First-principles data

formula & space group & system & method & remark & result \\
\hline
MgGeP2 & I-42d & - & derived from a search for surface states (r²SCAN) & may differ on a face or cut of like energy & share of the crystal's semilocal gap that the face keeps 68 % \\
SbAsSe$_{3}$ & Pnma & - & DFT (r2SCAN) & - & density 5.35 g/cm³; energy above competing phases 25 meV/atom; cohesive energy 2.79 eV/atom \\
Ta$_{3}$SiC$_{2}$ & P6$_{3}$/mmc & (20$\bar{2}$1)-oriented surface & DFT (r2SCAN) & - & surface energy 1.99 J/m2 \\
Pb$_{2}$MgTeO$_{6}$ & Fm$\bar{3}$m & - & a search for surface states (r²SCAN) & may differ on a face or cut of like energy; the crystal distorts in a learned potential & computed reach of empty surface states into the gap 0.06 eV; computed reach of filled surface states into the gap 0.00 eV; computed part of the gap that surface states fill 0.06 eV \\